Simulation summary

Sn on In's site next to a vacancy of In in CuAu-I ordered InGaAs2 (P-4m2) (an ordered alloy, in its lowest form at each charge) was studied in DFT-HSE06 (remark: it may have changed its form; not checked against measurements), where its change in formation energy at +2% biaxial strain in the (001) plane (charge -1, Fermi level at the valence band top) equals 267 meV. The Mg_{Hf}-W_{Hf} complex in ordered Hf0.5Zr0.5O2 (#7) (atomically ordered alloy, global-minimum geometry for each charge state q) was studied in DFT-HSE06 (remark: the supercell may bias an open shell's anisotropy; it may have changed its form; not checked against measurements), where its change in formation energy at +2% biaxial strain in the (001) plane (charge -1, Fermi level at the valence band top) equals -22 meV.